Computed values

[HSE06-D3(BJ)//r²SCAN+rVV10] α-cristobalite SiO₂(101) with a surface NH₂ density of 4.9 nm⁻², etch step (*O)3Si(NH2) + HF(g) + H2O(g) → (*O)3SiF + H2O(g) + NH3(g) (HF replacing NH2, with H2O as the proton's relay), 1.63 nm² cell (remark: the surface is metastable, as it has a lower form): calculated pre-reaction bandgap of the thin slab with surface states = 6.05 eV, slab HOMO energy vs. vacuum before the reaction step = -6.70 eV, slab conduction band minimum (CBM) including surface states, relative to vacuum, before reaction = -0.64 eV, calculated Eg (thin slab with surface states, after the step, any gaseous product desorbed) = 5.86 eV, E_HOMO − E_vac of the slab (after the step, any gaseous product desorbed) = -6.61 eV, slab LUMO energy vs. vacuum after reaction, with any gas-phase product removed = -0.75 eV